{"formula": "Cs2Pu2HfSe6", "sg": "#12", "xc": "r2SCAN+rVV10", "mean Cs Bader volume [Å^3]": 38.4, "mean Pu Bader volume [Å^3]": 21.6, "mean Hf Bader volume [Å^3]": 13.5, "mean Se Bader volume [Å^3]": 37.0}